Computed values

r2SCAN predicts that platinum interstitial in amorphous Zr₄₁Si₁₁N₄₈ (optimized from starting points in the largest free-volume pockets, avg. over sites) (remark: not checked against measurements; a learned potential made the glass) has a formation energy in the Pt-rich limit (bulk Pt reference) of -0.69 eV. r2SCAN on r2SCAN+rVV10 geometries gives one CH4 molecule in amorphous TiSi2O6 (at one cell's lowest site, centred 2.75 Å from the nearest atom of the undisturbed glass, closest contact H to O 2.48 Å) (remark: not checked against measurements; a learned potential made the glass; bonds of the glass change; counted from a lower form of the glass) an energy of solution from the gas phase (negative if energetically favourable) of 0.31 eV. PBEsol on r2SCAN geometries predicts that an interstitial indium atom in Ti₂N [No. 136] (remark: not checked against measurements; a lower, disordered structure isn't counted) has an In defect formation energy (reference: elemental bulk In) of 6.49 eV. RPBE on r2SCAN geometries predicts that nickel at the rhodium position in RhAl [No. 221] (chemical potentials bounded by the elemental phases or spontaneous vacancy formation, competing compounds not considered) (remark: not checked against measurements) has a Ni impurity formation energy in the Rh-rich limit, referenced to bulk Ni of 0.92 eV and a Ni impurity formation energy in the Al-rich limit, referenced to bulk Ni of -0.67 eV. optB86b-vdW on r2SCAN geometries gives a substitutional osmium dopant in Al [No. 225] (remark: not checked against measurements) an Os defect formation energy (reference: elemental bulk Os) of -1.01 eV. RPBE on rescaled r2SCAN geometries gives interstitial Br in PtAl2 [Fm-3m] (most stable site, Br takes a site of Pt and pushes that atom out, Br next to 8 Al and 1 Pt, host Pt displaced off the lattice sites, Br taken from Br2 gas) (remark: not checked against measurements; the lowest interstitial has a host atom off its site, which may take a high barrier to reach; in the undisturbed crystal it would dissolve less, bind to vacancies much more strongly and perhaps move faster) a dissolution energy neglecting zero-point vibrations of 1.47 eV and a solution energy including r2SCAN zero-point energy of 1.48 eV. r2SCAN gives copper at the nickel position in Ni₂Al₃ [No. 164] (chemical potentials bounded by the elemental phases or spontaneous vacancy formation, competing compounds not considered) (remark: not checked against measurements) a Cu impurity formation energy in the Ni-rich limit, referenced to bulk Cu of 0.79 eV and a Cu impurity formation energy in the Al-rich limit, referenced to bulk Cu of -0.81 eV. PBEsol on r2SCAN geometries gives tungsten interstitial in amorphous LaAlO₃ (q = +1 e, Fermi level in mid-gap, arithmetic mean over the global-minimum sites of the cells) (remark: not checked against measurements; a learned potential made the glass) a formation energy in the W-rich limit (bulk W reference) of 3.85 eV and a solution energy relative to a free tungsten atom of -5.29 eV. RPBE on r2SCAN geometries predicts that iron at the carbon position in HfC [No. 225] (remark: not checked against measurements) has a Fe impurity formation energy, referenced to bulk Fe and diamond of 5.51 eV. optB86b-vdW on r2SCAN geometries predicts that niobium at the silicon position in TiSi [No. 62] (chemical potentials bounded by the elemental phases or spontaneous vacancy formation, competing compounds not considered) (remark: not checked against measurements) has a Nb impurity formation energy in the Ti-rich limit, referenced to bulk Nb of 1.66 eV and a Nb impurity formation energy in the Si-rich limit, referenced to bulk Nb of 3.21 eV. PBEsol on r2SCAN geometries predicts that Mo on Si's site in RhSi [Pnma] (remark: not checked against measurements) has a Mo impurity formation energy, referenced to bulk Mo and bulk Si of 3.83 eV. r2SCAN gives Zr_i in a-SiN:H ([H] = 20 at.%) (q = +4 e, Fermi level in mid-gap, arithmetic mean over the global-minimum sites of the cells) (remark: not checked against measurements; the glass is a bond-switching model) a formation energy in the Zr-rich limit (bulk Zr reference) of 4.25 eV and a solution energy relative to a free zirconium atom of -1.42 eV.